First-principles data

| Crystal | Space group | Case | Functional | Remark | Result |
|---|---|---|---|---|---|
| Pt2B | Pnnm | - | HSE06 | doubtful: it includes the strain energy of another functional's geometry | formation energy -0.37 eV/atom |
| Sc4RhCo2Hg | R-3m | -2.4% biaxial strain in the (0001) plane | HSE06 | - | net magnetic moment 0.32 μB/atom |
| YPd$_{5}$Al$_{2}$ | I4/mmm | - | r2SCAN | - | volume 15.7 Å³/atom |
| Lu4ZrAg5 | P4/mmm | - | LDA | - | calculated band gap 0.00 eV |
| C15 ScNi$_{2}$ | - | - | PBEsol | without LO-TO splitting | highest zone-center phonon frequency 339 cm-1 |
| TiNbZn$_{4}$ | F-43m | ε$_{biax}$ = -3% in the (001) plane | PBEsol | - | volume 13.9 Å³/atom |
| Cd$_{3}$Zn$_{3}$S$_{2}$Se$_{4}$ | P3m1 | - | Stillinger-Weber (force field) | - | volume 24.2 Å³/atom |
| CTe2 | Pbcn | - | GLLB-SC | doubtful | hole mass (harmonic mean over directions) 0.501 m_e |